MACE-MPA-0 (machine-learned potential) gives anti-Ruddlesden–Popper Ca4Bi2O a volume of 27.4 Å³/atom.
WC gives CaLaLiS3 in C2/m (remark: doubtful: it includes the strain energy of another functional's geometry) an energy of formation of -2.02 eV/atom.
Stillinger-Weber (force field) predicts that Cd3Zn2Se2Te3 in Imm2 (-1% biaxial strain in the (010) plane) (remark: without LO-TO splitting) has a top optical phonon of 308 cm-1.
DFT-r2SCAN gives NiIn2 in I4/mcm (on the lattice of IrIn2) a lowest optical phonon at the zone centre (negative if imaginary) of 14.87 cm⁻¹.
PET-OMat-S (machine-learned potential) predicts that TaPd2Al in P4/mmm (+2% biaxial strain in the (001) plane) has a volume of 15.6 Å³/atom.
PET-MAD-S 1.6 (machine-learned potential) gives CuHf3N4 in Pm-3m an energy of formation of -1.47 eV/atom.
DFT-PBEsol gives Zr2LiS4 in P2/m a mean distance from the Li site to its 10 nearest neighbours of 2.902 Å.
vdW-DF3-opt1 predicts that InBPSb in R3m (-1.5% uniaxial strain along [0001]) has a theoretical band gap of 0.49 eV.
r²SCAN+SOC gives VNb3C2N2 in P3m1 an energy of formation of -0.77 eV/atom.
DFT-HSE06 gives KCdSbCl6 in P312 (-3% biaxial strain in the (0001) plane) a theoretical smallest direct gap of 4.366 eV, an energy relative to the unstrained cell of 6.166 meV/atom and a mean in-plane stress, positive in tension of -1.021 GPa.
DFT-r2SCAN gives Cd2Hg2ZnSe5 in R3m (+2.4% biaxial strain in the (10-10) plane) a lattice constant a of 4.224 Å, a lattice constant c of 53.96 Å, a density of 6.340 g/cm³, a mean distance to the nearest neighbour of 2.614 Å, a shortest distance from Hg to its first shell of neighbours of 2.673 Å and a longest distance from Hg to its first shell of neighbours of 2.688 Å.
DFT-PBEsol predicts that CdRhF6 in R-3 has an energy of formation of -1.75 eV/atom.
DFT-PBEsol predicts that Hg2Zn2Se3Te in Cm (+2.4% biaxial strain in the (001) plane, other dimensions held) (remark: without LO-TO splitting) has a top optical phonon of 193 cm-1.
DFT-r2SCAN gives MgSe in P4_2/mnm (+1.6% biaxial strain in the (100) plane, other dimensions held) a theoretical band gap of 3.15 eV. In experiments on unstrained MgSe (zincblende, F-43m), the band gap is 4.0 eV.
MACE-MPA-0 (machine-learned potential) predicts that RuCo4Al5 in P4/mmm has an elastic constant C44 of 130.7 GPa, a Poisson's ratio (Hill average) of 0.247, a longitudinal speed of sound in a polycrystal of 7.205 km/s, a transverse speed of sound in a polycrystal of 4.177 km/s and an elastic Debye temperature of 602.3 K.
PBEsol+DMFT predicts that Y4Co2Pt2BC in I4/mmm has a largest lasting moment of a d shell in the paramagnet of 0.351 μB, a largest instantaneous moment of a d shell of 1.490 μB and a mass enhancement of the quasiparticles of 1.341.